According to r²SCAN+rVV10, SiHCl3 on the bare (101) surface of anatase TiO2 (coverage 0.86 per nm², intact) (remark: at best metastable, as a reacted form is lower in r2SCAN+rVV10) has a net Bader charge on the adsorbate of 0.05 e and a vacuum level shift on adsorption of -0.32 eV.
According to DFT-r2SCAN, a threefold-coordinated Ga atom with one dangling bond and three N neighbours, near the interface between SiO2 and the polar faces of Al0.25Ga0.75N (0.6 Å into the Al0.25Ga0.75N from interface 1, the metal face, (0001), of Al0.25Ga0.75N against SiO2, total charge 0, reaction: among the atoms of Ga• + HF, a step that breaks O-H and forms O-H) (remark: one path at one site in one model; the reactants have a lower arrangement; not checked against measurements) has a reaction energy (final less initial state) of 0.45 eV.